Calculated properties

Calculations on D023-ZrGa3 (r2SCAN structure) with r²SCAN + Boltzmann transport with a constant relaxation time (remark: this method missed its lab check on Hall coefficients for a constant mean free path; so anisotropic that a polycrystal's value can lie far from the mean) yield a low-field ordinary Hall constant at 295 K for a field applied along the a direction (positive if hole-like) of -4.62 ×10⁻¹⁰ m³/C, an ordinary Hall coefficient R_0 in the low-field limit (T = 295 K, H ∥ c, negative for electrons) of -2.33 ×10⁻¹⁰ m³/C and an ordinary R_H at 295 K (low-field limit, directional average, negative if electron-like) of -3.86 ×10⁻¹⁰ m³/C.
Calculations on the elementary step SiHF2* → SiF2* + H* at the Ni/Si-terminated (111) surface of NiSi with harmonic transition-state theory on RPBE//rev-vdW-DF2 yield a log10 of the forward rate coefficient in s⁻¹ at 200 °C of 8.2, a log10 of the forward rate coefficient in s⁻¹ at 300 °C of 8.9, a log10 of the forward rate coefficient in s⁻¹ at 400 °C of 9.4 and a log10 of the site-normalized backward rate constant in s⁻¹ at unit coverages, 300 °C of 5.1.